Computed values

According to r2SCAN, Sr5Bi3O12 (P-1) has a net magnetic moment μ of 0.0 μB/atom.

At the r²SCAN+U level, MgNiP2O7 (C2) shows a net magnetic moment μ of 0.0 μB/atom.

At the r2SCAN level, Zr5Sb3S (P63/mcm) shows a net magnetic moment μ of 0.0 μB/atom.

According to r2SCAN, ScNiB4 (Pbam) has a net magnetic moment μ of 0.0 μB/atom.

At the vdW-DF3-opt2 level, HgCdTe2 (R3m) shows a net magnetic moment μ of 0.0 μB/atom.

At the r²SCANh level, HgSc2O4 (Fd-3m) shows a net magnetic moment μ of 0.0 μB/atom.

According to r2SCAN, Ba2Zn2ClF7 (P21/m) has a net magnetic moment μ of 0.0 μB/atom.

According to r²SCAN+rVV10, KIr2Sb2 (I4/mmm) has a net magnetic moment μ of 0.0 μB/atom.